Calculated properties

[HSE06+D3(BJ)] ordered In0.5Ga0.5Se, two-dimensional crystal (remark: doubtful): electron affinity = 3.77 eV
[PBE+D3(BJ)] Bi2Se3, two-dimensional crystal: electron affinity = 4.98 eV
[HSEsol] HfZrSeS3O2, two-dimensional crystal (remark: doubtful): electron affinity = 3.65 eV
[r2SCAN] ScSbSeTe2, two-dimensional crystal (remark: doubtful): electron affinity = 3.25 eV
[PBE] WS2, sheet, on the lattice of WSe2: electron affinity = 4.59 eV
[r²SCAN+SOC] PtZrSnSe6, two-dimensional crystal: electron affinity = 5.05 eV
[RPBE+SOC] HfO2, two-dimensional crystal: electron affinity = 2.81 eV
[optB88-vdW] W2Mo2S5Se3, two-dimensional crystal (remark: doubtful): electron affinity = 3.77 eV
[HSE06@PBE] BiTeI, two-dimensional crystal, both in-plane lattice constants changed by -0.75% (remark: doubtful): electron affinity = 3.84 eV
[PBEsol] LiSbBr4, two-dimensional crystal: electron affinity = 4.57 eV
[r2SCAN] SnSe2, two-dimensional crystal: electron affinity = 5.23 eV
[PBEsol] W2Se3S, sheet: electron affinity = 3.71 eV
[HSE06] GaTe, two-dimensional crystal, both in-plane lattice constants changed by +0.75%: electron affinity = 3.48 eV
[HSE06@PBE] Sb2Se2Te, two-dimensional crystal, uniaxial strain of +1.5% in the sheet plane, transverse to the shortest primitive vector: electron affinity = 4.59 eV
[PBE] As2Se3, two-dimensional crystal, uniaxial strain of +1.2% in the sheet plane, transverse to the shortest primitive vector: electron affinity = 4.52 eV
[PBE] SnSb2S2Te2, two-dimensional crystal (remark: doubtful): electron affinity = 4.77 eV